HSE06 on r2SCAN geometries run on amorphous In-Ga-Zn oxide (In:Ga:Zn = 5:1:6), O atom (bonded to 2 In and 1 Zn at 1.91 to 2.16 Å), defect-free, quenched sample 7 (remark: such values missed their lab check; a learned potential made the glass) finished: ¹⁷O C_Q = 4.39 MHz
LAK on r2SCAN geometries run on amorphous In-Zn-O with In:Zn = 2:1, O atom (bonded to 3 In and 1 Zn; 3.86 Å from the defect) at interstitial H (charge +1; as a hydroxyl; nearest metals Zn at 2.3 Å, In at 2.6 Å, In at 2.7 Å, In at 2.7 Å and In at 2.8 Å) (remark: such values missed their lab check; a learned potential made the glass; the structure isn't a minimum in HSE06; the sign means little, as η is near 1) finished: ¹⁷O C_Q = -1.07 MHz